Simulation summary

Within DFT (PBEsol), Si2Ti3V (space group Cmmm) is found to have an energy of formation of -0.6 eV per atom.
CuPbSr (space group P63/mmc) was studied in DFT (LDA), where its energy of formation equals -0.3 eV per atom.